Calculated properties

Formula; Symmetry; System; Method; Bulk modulus B [GPa]
cubic perovskite RbPbBr3; -; -; PBE; 19
Mo3Ti; Pm-3n; -; EAM (force field); 227
Cs2GeI6; Fm-3m; on the lattice of Cs2SnI6; MACE-MPA-0+D3(BJ) (machine-learned potential); 10
SnSiO4; Cmmm; on the lattice of SnGeO4; PBEsol; 160